DFT results

compound  system  theory  remark  initial-state O 1s binding-energy shift (relative to its element's mean in the defect-free film) [eV]  initial-state O 1s binding-energy shift (relative to the same atom without the defect) [eV]
amorphous In-Zn-O with In:Zn = 2:1  O atom (bonded to 4 In; 3.77 Å from the defect) at an O vacancy holding one H (charge +1; as H on metal; the missing O was bonded to 1 In and 2 Zn; nearest metals Zn at 1.9 Å, In at 1.9 Å, Zn at 2.4 Å, In at 3.4 Å and In at 3.5 Å)  r²SCAN  not checked against measurements; a learned potential made the glass; without the cell's charged background, about 0.2 eV higher per unit of positive charge; with the core hole its sign may differ  0.41  -0.16
amorphous phase of In-Ga-Zn-O with 2:3:1 cation stoichiometry  O atom (bonded to 1 Ga and 3 Zn; 3.22 Å from the defect) at interstitial H (charge -1; as a hydroxyl; nearest metals Zn at 2.4 Å, Zn at 2.5 Å, In at 2.6 Å, Ga at 2.9 Å and Ga at 3.3 Å)  r²SCAN  not checked against measurements; a learned potential made the glass; metals trap two of the electrons, and in HSE06 such forms are almost never as stable as charge +1; includes a lasting rearrangement of the glass; without the cell's charged background, about 0.2 eV higher per unit of positive charge; with the core hole its sign may differ  0.48  -0.12